GaNpSn2Br8 (space group #10) by r2SCAN+rVV10 shifted to the HSE06 gap => E_onset (direct absorption, α = 1/μm) 3.07 eV, calculated offset of the absorption onset above the band gap 0.42 eV, E_onset (direct absorption, α = 10/μm) 3.76 eV, direct contribution to the absorption coefficient at 589 nm 0.00 per μm, theoretical maximum power conversion efficiency of a 0.5 μm thick solar cell from direct absorption 3.3 %
LiNpSnCl6 (space group #163) by r2SCAN+rVV10 shifted to the HSE06 gap => E_onset (direct absorption, α = 1/μm) 3.53 eV, calculated offset of the absorption onset above the band gap 0.11 eV, E_onset (direct absorption, α = 10/μm) 4.30 eV, direct contribution to the absorption coefficient at 589 nm 0.00 per μm, theoretical maximum power conversion efficiency of a 0.5 μm thick solar cell from direct absorption 0.9 %
BaCoF4 (space group I4/mcm) by r2SCAN+U shifted to the HSE06 gap => E_onset (direct absorption, α = 1/μm) 5.09 eV, calculated offset of the absorption onset above the band gap 0.30 eV, E_onset (direct absorption, α = 10/μm) 7.37 eV, direct contribution to the absorption coefficient at 589 nm 0.00 per μm, theoretical maximum power conversion efficiency of a 0.5 μm thick solar cell from direct absorption 0.0 %
TaSe4Cl6 (space group #2) by r2SCAN+rVV10 shifted to the HSE06 gap => E_onset (direct absorption, α = 1/μm) 1.22 eV
CuSb2Xe2F16 (space group P21/c) by r2SCAN+rVV10 shifted to the HSE06 gap => E_onset (direct absorption, α = 1/μm) 4.27 eV, calculated offset of the absorption onset above the band gap 0.08 eV, E_onset (direct absorption, α = 10/μm) 6.96 eV
K4Ce3DyS8 (space group #166) by r2SCAN+rVV10 shifted to the HSE06 gap (remark: 4f levels left out) => E_onset (direct absorption, α = 1/μm) 2.96 eV, calculated offset of the absorption onset above the band gap 0.09 eV, E_onset (direct absorption, α = 10/μm) 5.43 eV, direct contribution to the absorption coefficient at 589 nm 0.00 per μm, theoretical maximum power conversion efficiency of a 0.5 μm thick solar cell from direct absorption 4.6 %
FeI2 (space group #12) by r2SCAN+U+rVV10 shifted to the HSE06 gap => E_onset (direct absorption, α = 1/μm) 3.30 eV, calculated offset of the absorption onset above the band gap 0.38 eV, E_onset (direct absorption, α = 10/μm) 3.52 eV, theoretical maximum power conversion efficiency of a 0.5 μm thick solar cell from direct absorption 2.3 %
Cu(O2)F2 (space group #12) by r2SCAN+rVV10 shifted to the HSE06 gap => E_onset (direct absorption, α = 1/μm) 3.84 eV, calculated offset of the absorption onset above the band gap 0.04 eV, E_onset (direct absorption, α = 10/μm) 4.38 eV, direct contribution to the absorption coefficient at 589 nm 0.00 per μm, theoretical maximum power conversion efficiency of a 0.5 μm thick solar cell from direct absorption 0.2 %
La2Co2O3Se2 (space group I4/mmm) by r2SCAN shifted to the HSE06 gap => E_onset (direct absorption, α = 1/μm) 3.80 eV, calculated offset of the absorption onset above the band gap 0.48 eV, E_onset (direct absorption, α = 10/μm) 4.39 eV, direct contribution to the absorption coefficient at 589 nm 0.00 per μm, theoretical maximum power conversion efficiency of a 0.5 μm thick solar cell from direct absorption 0.3 %